amorphous In-Zn-O with In:Zn = 1:2, Zn atom (bonded to 4 O; 3.19 Å from the defect) at interstitial H (charge -1; as a hydroxyl; nearest metals Zn at 2.5 Å, Zn at 2.5 Å, Zn at 2.7 Å, In at 2.9 Å and Zn at 3.1 Å) by LAK on r²SCAN geometries (remark: such values missed their lab check; a learned potential made the glass; it may ionize in a larger cell; metals trap two of the electrons, and in HSE06 such forms are almost never as stable as charge +1; includes a lasting rearrangement of the glass) → ⁶⁷Zn quadrupole coupling constant (C_Q) 28.7 MHz
a-InGaZnO (In:Ga:Zn = 1:1:4), Zn atom (bonded to 4 O; 3.66 Å from the defect) at interstitial H (charge -1; as a hydroxyl; nearest metals Zn at 2.2 Å, Zn at 2.7 Å, In at 2.7 Å, Zn at 2.7 Å and Zn at 2.8 Å) by r²SCAN (remark: such values missed their lab check; a learned potential made the glass; it may ionize in a larger cell; metals trap two of the electrons, and in HSE06 such forms are almost never as stable as charge +1) → ⁶⁷Zn quadrupole coupling constant (C_Q) -25.2 MHz, asymmetry parameter of the nuclear quadrupole interaction 0.69
amorphous Ga-Zn-O with Ga:Zn = 1:2, Zn atom (bonded to 4 O; 3.15 Å from the defect) at an O vacancy (charge 0; the missing O was bonded to 1 Ga and 3 Zn; nearest metals Zn at 1.5 Å, Ga at 1.7 Å, Zn at 2.0 Å, Zn at 3.1 Å and Zn at 3.2 Å) by LAK on r²SCAN geometries (remark: such values missed their lab check; a learned potential made the glass) → ⁶⁷Zn quadrupole coupling constant (C_Q) -25.0 MHz
amorphous In-Ga-Zn oxide (In:Ga:Zn = 3:1:2), Zn atom (bonded to 4 O at 1.94 to 2.03 Å), defect-free, quenched sample 1 by LAK on r²SCAN geometries (remark: such values missed their lab check; a learned potential made the glass) → ⁶⁷Zn quadrupole coupling constant (C_Q) 12.2 MHz
a-InGaZnO (In:Ga:Zn = 1:3:6), Zn atom (bonded to 4 O; 2.46 Å from the defect) at interstitial H (charge +1; as a hydroxyl; nearest metals Zn at 2.4 Å, Zn at 2.5 Å, Zn at 2.7 Å, Ga at 2.9 Å and In at 2.9 Å) by HSE06 on r²SCAN geometries (remark: such values missed their lab check; a learned potential made the glass) → ⁶⁷Zn quadrupole coupling constant (C_Q) 14.1 MHz
InGaZnO4 (amorphous, low density, 5.24 g/cm³), Zn atom (with a share of the trapped electrons; neighbours O at 1.95 and 2.18 Å; H at 1.97 Å; nearest metal In at 2.61 Å; 1.47 Å from the defect) at an O vacancy holding one H (charge -1; as H on metal; the missing O was bonded to 1 In, 1 Ga and 1 Zn; nearest metals Zn at 1.5 Å, Ga at 1.9 Å, In at 2.2 Å, Zn at 2.7 Å and In at 3.1 Å) by HSE06 on r²SCAN geometries (remark: such values missed their lab check; a learned potential made the glass; metals trap two of the electrons, and in HSE06 such forms are almost never as stable as charge +1) → ⁶⁷Zn quadrupole coupling constant (C_Q) -29.9 MHz, asymmetry parameter of the nuclear quadrupole interaction 0.59
amorphous In-Zn-O with In:Zn = 1:3, Zn atom (bonded to 4 O; 2.50 Å from the defect) at interstitial H (charge +1; as a hydroxyl; nearest metals Zn at 2.4 Å, Zn at 2.5 Å, Zn at 2.6 Å, In at 2.7 Å and Zn at 2.8 Å) by LAK on r²SCAN geometries (remark: such values missed their lab check; a learned potential made the glass; includes a lasting rearrangement of the glass) → ⁶⁷Zn quadrupole coupling constant (C_Q) 25.1 MHz
a-InGaZnO (In:Ga:Zn = 1:3:2), Zn atom (neighbours O at 1.87, 1.96, 2.05 and 2.08 Å; nearest metal Ga at 2.79 Å; 2.65 Å from the defect) at interstitial H (charge +1; as a hydroxyl; nearest metals Ga at 2.5 Å, Zn at 2.6 Å, Zn at 2.6 Å, Zn at 2.7 Å and Zn at 2.7 Å) by LAK on r²SCAN geometries (remark: such values missed their lab check; a learned potential made the glass) → ⁶⁷Zn quadrupole coupling constant (C_Q) -29.0 MHz, asymmetry parameter of the nuclear quadrupole interaction 0.22
amorphous Ga-Zn-O with Ga:Zn = 1:1, Zn atom (bonded to 5 O at 1.94 to 2.19 Å), quenched sample no. 2, free of defects by LAK on r²SCAN geometries (remark: such values missed their lab check; a learned potential made the glass) → ⁶⁷Zn quadrupole coupling constant (C_Q) 9.3 MHz
amorphous Ga-Zn-O with Ga:Zn = 2:1, Zn atom (bonded to 4 O at 1.88 to 2.02 Å), quenched sample no. 1, free of defects by r²SCAN (remark: such values missed their lab check; a learned potential made the glass) → ⁶⁷Zn quadrupole coupling constant (C_Q) -21.8 MHz, asymmetry parameter of the nuclear quadrupole interaction 0.35
amorphous In-Ga-Zn oxide (In:Ga:Zn = 5:1:3), Zn atom (bonded to 4 O; 2.77 Å from the defect) at interstitial H (charge -1; as H on metal; nearest metals In at 2.0 Å, In at 2.1 Å, In at 2.3 Å, Zn at 2.8 Å and Ga at 3.4 Å) by r²SCAN (remark: such values missed their lab check; a learned potential made the glass; usually not the lowest form at this charge) → ⁶⁷Zn quadrupole coupling constant (C_Q) 22.0 MHz, asymmetry parameter of the nuclear quadrupole interaction 0.30
amorphous In-Ga-Zn oxide (In:Ga:Zn = 1:1:2), Zn atom (bonded to 4 O at 1.89 to 2.00 Å), defect-free, quenched sample 3 by HSE06 on r²SCAN geometries (remark: such values missed their lab check; a learned potential made the glass; the sign means little, as η is near 1) → ⁶⁷Zn quadrupole coupling constant (C_Q) 15.3 MHz